Calculated properties

| Crystal | Space group | System | Method | Remark | Result | expt. |
|---|---|---|---|---|---|---|
| zinc-blende indium bismuthide | - | - | DFT-LDA | - | Debye temperature from elastic constants 147.7 K | InBi (B10 tetragonal, P4/nmm): Debye temperature 140 K (calorimetric, low-temperature limit) |
| Ga3As2P | No. 156 | - | DFT (PBEsol) | - | Debye temperature from elastic constants 361.4 K | - |
| MnZn3 | Pm-3m | - | DFT (PBEsol) | not the ground state | Debye temperature from elastic constants 384.5 K | - |
| Ca3VSe4 | No. 221 | - | r2SCAN meta-GGA | - | Debye temperature from elastic constants 347.0 K | - |
| AgCuAl | No. 156 | - | DFT (PBEsol) | - | Debye temperature from elastic constants 311.7 K | - |
| Sc2NbSbO8 | No. 8 | - | DFT (PBEsol) | - | Debye temperature from elastic constants 480.4 K; hole effective mass (harmonic mean over directions) 6.609 m₀ | - |
| InAlO3 | No. 161 | - | DFT (PBEsol) | - | Debye temperature from elastic constants 619.6 K | - |
| Ga2PAs | No. 115 | - | DFT (PBE) | - | Debye temperature from elastic constants 370.3 K | - |
| SrMgS2 | No. 123 | - | DFT (PBEsol) | - | Debye temperature from elastic constants 404.7 K | - |
| SnSi4 | No. 12 | - | PET-OMat-S (machine-learned potential) | - | Debye temperature from elastic constants 424.4 K | - |
| γ-nickel | - | - | r2SCAN meta-GGA | - | Debye temperature from elastic constants 521.8 K | Debye temperature 375 K (fcc) |
| lanthanum lutetium oxide | No. 156 | - | DFT (PBEsol) | - | Debye temperature from elastic constants 271.4 K | - |
| TiIrCo2 | No. 123 | - | DFT (PBEsol) | - | Debye temperature from elastic constants 491.2 K | - |
| wurtzite SiGe | P63mc | - | DFT (PBE) | - | Debye temperature from elastic constants 447.0 K | - |
| SnSi4C5 | No. 8 | - | PET-MAD-S 1.6 (machine-learned potential) | - | Debye temperature from elastic constants 885.8 K | - |
| HfZrN2 | No. 123 | - | revPBE | - | Debye temperature from elastic constants 541.7 K | - |
| Zn2SeTe | No. 47 | - | PET-OMat-S (machine-learned potential) | - | Debye temperature from elastic constants 257.3 K | - |
| SnSi7 | No. 115 | - | DFT (PBEsol) | - | Debye temperature from elastic constants 495.5 K | - |
| 2H-silicon carbide | No. 186 | wurtzite-type initial configuration | PET-MAD-S 1.6 (machine-learned potential) | - | Debye temperature from elastic constants 1099 K | SiC (3C, F-43m): Debye temperature 1200 K (quoted as acoustic-phonon Debye temperature, approximate) |
| CuAu-ordered InGaP2 | No. 115 | - | DFT (PBE) | - | Debye temperature from elastic constants 346.3 K | - |
| LuBi2O4Cl | No. 123 | - | DFT (PBE) | - | Debye temperature from elastic constants 262.1 K | - |
| HgZnS2 | No. 156 | - | DFT (PBEsol) | - | Debye temperature from elastic constants 226.4 K | - |
| TiSiC2 | No. 115 | - | DFT (PBE) | - | Debye temperature from elastic constants 616.1 K | - |
| InGa2AlSb4 | No. 8 | - | DFT-LDA | doubtful | Debye temperature from elastic constants 236.9 K | - |
| SnSi3CGe3 | No. 8 | - | PET-MAD-S 1.6 (machine-learned potential) | - | Debye temperature from elastic constants 428.6 K | - |
| SnGeSi4 | P3m1 | - | DFT (PBE) | - | Debye temperature from elastic constants 424.9 K | - |
| Hg4TeSe2S | No. 111 | - | PW91 | - | Debye temperature from elastic constants 140.7 K | - |
| Sc2GeSiO7 | No. 8 | - | DFT (PBE) | - | Debye temperature from elastic constants 578.8 K | - |
| TaHfC2 | P4/mmm | - | DFT (PBEsol) | - | Debye temperature from elastic constants 577.6 K | - |
| K5ClBr4 | I4/mmm | - | PBEsol+D3 | - | Debye temperature from elastic constants 178.9 K | KCl0.2Br0.8 (alloy, Fm-3m): Debye temperature 180 K (single crystal, calorimetric, specific heats) |
| InGa2AlO6 | No. 146 | - | r2SCAN meta-GGA | - | Debye temperature from elastic constants 617.7 K | - |
| MgCd2ZnTe4 | No. 156 | - | DFT (PBEsol) | - | Debye temperature from elastic constants 171.8 K | - |